Crystal & Space group & System & measured & Method & Remark & Result \\
\hline
orthorhombic TiSn$_{3}$O$_{8}$ & Immm & uniaxial strain ∥ [100]: -1.5% & - & rigid-ion Morse (force field) & without LO-TO splitting & top zone-centre optical mode 882 cm⁻¹ \\
Li2HN & R3m & - & - & GGA-PBE & - & average volume per atom 8.4 A^3/atom \\
InAlN2 & P3m1 & - & Al0.5In0.5N (alloy, wurtzite, P63mc): optical gap 2.56 eV (film, sputtered on sapphire, degenerate n-type 10^20-10^21 cm-3, Burstein-Moss shifted) & GW (G0W0@PBE) & - & calculated minimum direct band gap 1.736 eV \\
tetragonal HfZrO$_{4}$ & P4/nbm & - & - & HSE06@PBE & - & calculated band gap E$_{g}$ 5.69 eV \\
Li2Fe3SbO8 & Cc & - & - & PBE+U & - & lattice constant a 6.001 Å; unit-cell parameter b 10.38 Å; unit cell dimension c 9.731 Å; β (conventional cell) 90.00 degrees \\
HfAsI & P3m1 & -2% biaxial strain in the (0001) plane & - & HSE06 & - & calculated minimum direct band gap 2.419 eV \\
W3MoS5Se3 & Pm & at 6 GPa & - & PBE0@PBE & - & calculated band gap E$_{g}$ 1.69 eV \\
Pb3SnSe4 & Cmmm & - & - & GGA-PBE & - & calculated band gap E$_{g}$ 0.00 eV \\